anatase TiO₂ co-doped with 1 Er and 1 Ta on Ti sites per 8 formula units, lowest arrangement found, stress-free, space group P1
functional: DD-PBE0 on r2SCAN+rVV10 geometries
remark: not checked against measurements; 4f levels left out
theoretical band gap E_g: 3.6 eV

layer-doped antipolar Pbca HfO₂ (12.5% Ce on a cation basis, filling in turn neighboring cation planes whose normal is the polar phase's b axis), stress-free, Hf28Ce4O64 cell
functional: PBEsol
remark: not checked against measurements
theoretical band gap E_g (counting any defect levels): 2.2 eV